DFT results

Ag$_4$Cl$_6$LiNa in No. 65 by LDA → harmonic average of the effective mass of holes over crystal directions 0.629 m_e
Mg2MnBr6 in P-31m by LAK (remark: doubtful) → harmonic average of the effective mass of holes over crystal directions 1.308 m_e
Cd$_4$S$_2$SeTe in No. 82 by GGA-PBEsol → harmonic average of the effective mass of holes over crystal directions 0.205 m_e, Hill-averaged shear modulus G$_H$ 15.91 GPa, Hill Young's modulus E$_H$ 43.44 GPa, highest Gamma-point phonon wavenumber of the calculated cell 273.8 cm^-1, mixing energy relative to Cd$_2$SSe and Cd$_2$STe in the I$\bar{4}$2d structure 4.420 meV per atom, Poisson's ratio (Voigt–Reuss–Hill average) 0.365
AlNa$_2$ScTe$_4$ in No. 10 by r²SCAN (remark: doubtful: the gap is so narrow that the bands may be inverted) → harmonic average of the effective mass of holes over crystal directions 0.303 m_e
Cu$_2$Li$_2$S$_4$Ti in No. 121 by r²SCAN → harmonic average of the effective mass of holes over crystal directions 0.926 m_e
Mg$_8$S$_6$SeTe in No. 121 by AM05 → harmonic average of the effective mass of holes over crystal directions 0.818 m_e
Cl$_6$IrMgRb in No. 149 by r²SCAN (remark: doubtful) → harmonic average of the effective mass of holes over crystal directions 3.565 m_e
AsRuSb in No. 14 by TM (remark: doubtful: the gap is so narrow that the bands may be inverted) → harmonic average of the effective mass of holes over crystal directions 0.531 m_e
epsilon-indium(II) selenide, free-standing 2D crystal, 1L nanosheet by r2SCAN+D3(BJ) → harmonic average of the effective mass of holes over crystal directions 4.080 m_e
ordered W$_{0.5}$Mo$_{0.5}$Te$_2$ in No. 35 by rVV10 → harmonic average of the effective mass of holes over crystal directions 1.568 m_e
Al$_2$As$_4$Ba$_2$Sr in No. 12 by r²SCAN → harmonic average of the effective mass of holes over crystal directions 0.594 m_e
AsPS$_8$Sc$_2$ in No. 1 by rev-vdW-DF2 → harmonic average of the effective mass of holes over crystal directions 1.388 m_e, mixing energy relative to ScPS$_4$ and ScAsS$_4$ in the P$\bar{1}$ structure 2.713 meV per atom
Tl2InN3O6 in C2 by LDA (remark: doubtful) → harmonic average of the effective mass of holes over crystal directions 1.465 m_e
CdCl$_2$O$_2$Pb$_2$ in No. 12, free-standing 2D crystal, 1L nanosheet by optB88-vdW → harmonic average of the effective mass of holes over crystal directions 2.232 m_e
La3BiIn4O12 in Pm by r2SCAN-L → harmonic average of the effective mass of holes over crystal directions 2.776 m_e
Br$_6$CdV$_2$ in No. 12 by HSE12 (remark: not the ground state; doubtful) → harmonic average of the effective mass of holes over crystal directions 4.277 m_e
Ca$_2$Pb$_2$STe$_3$ in No. 139 by MS0 → harmonic average of the effective mass of holes over crystal directions 0.110 m_e
GeO$_{10}$Sc$_4$Si in No. 119 by GGA-PBEsol → harmonic average of the effective mass of holes over crystal directions 1.950 m_e, Hill-averaged shear modulus G$_H$ 83.42 GPa, Hill Young's modulus E$_H$ 214.4 GPa, highest Gamma-point phonon wavenumber of the calculated cell 902.6 cm^-1, mixing energy relative to Sc$_2$SiO$_5$ and Sc$_2$GeO$_5$ in the I41/amd structure 3.114 meV per atom, Poisson's ratio (Voigt–Reuss–Hill average) 0.285
CaMnCl6 in C2 by HISS → harmonic average of the effective mass of holes over crystal directions 1.269 m_e, maximum local spin moment 3.368 Bohr magnetons
AgAsO$_3$ in No. 12 by GGA-PBEsol (remark: doubtful: the gap is so narrow that the bands may be inverted) → harmonic average of the effective mass of holes over crystal directions 0.625 m_e
Au$_3$CsRb$_2$Sb$_2$ in No. 166 by GGA-PBEsol → harmonic average of the effective mass of holes over crystal directions 0.413 m_e, Hill-averaged shear modulus G$_H$ 9.36 GPa, Hill Young's modulus E$_H$ 24.25 GPa, elastic constant C$_{11}$ 29.71 GPa, elastic constant C$_{12}$ 11.14 GPa, elastic constant C$_{13}$ 14.71 GPa
AlGaS$_3$ in No. 36 by r2SCAN+D3(BJ) → harmonic average of the effective mass of holes over crystal directions 1.054 m_e
Br$_3$CsPd in No. 12 by r²SCAN → harmonic average of the effective mass of holes over crystal directions 2.168 m_e
TlHgInBrCl5 in P1 by LAK → harmonic average of the effective mass of holes over crystal directions 0.976 m_e
AsCd$_2$GeP$_3$Sn in No. 1 by r²SCAN → harmonic average of the effective mass of holes over crystal directions 0.146 m_e, Hill-averaged shear modulus G$_H$ 33.25 GPa, Hill Young's modulus E$_H$ 85.47 GPa, mixing energy relative to Cd$_2$Ge$_2$P$_3$As and Cd$_2$Sn$_2$P$_3$As in the C2 structure 3.644 meV per atom, Poisson's ratio (Voigt–Reuss–Hill average) 0.285, polycrystalline longitudinal sound velocity 4.744 km/s
KRb2Ag3O6 in P2/m by vdW-DF-C09 (remark: doubtful) → harmonic average of the effective mass of holes over crystal directions 1.617 m_e
Al$_3$BaH$_3$Ra$_2$Si$_3$ in No. 146 by HLE17 (remark: doubtful) → harmonic average of the effective mass of holes over crystal directions 0.761 m_e
AgCu$_3$Ge$_2$S$_6$ in No. 1 by r²SCAN → harmonic average of the effective mass of holes over crystal directions 0.309 m_e, mixing energy relative to Cu$_2$GeS$_3$ and Ag$_2$GeS$_3$ in the Cc structure 10.92 meV per atom
Hf$_2$S$_7$Se$_3$Zr$_3$ in No. 8 by rev-vdW-DF2 → harmonic average of the effective mass of holes over crystal directions 0.315 m_e
Br$_6$CrCs$_2$Li in No. 164 by vdW-DF2 (remark: doubtful) → harmonic average of the effective mass of holes over crystal directions 3.530 m_e
3R-molybdenum(IV) telluride by r2SCAN+rVV10 → harmonic average of the effective mass of holes over crystal directions 1.369 m_e
Al$_4$As$_6$GaIn in No. 8 by GGA-PBEsol → harmonic average of the effective mass of holes over crystal directions 0.177 m_e, mixing energy relative to InAl$_2$As$_3$ and GaAl$_2$As$_3$ in the Imm2 structure 2.447 meV per atom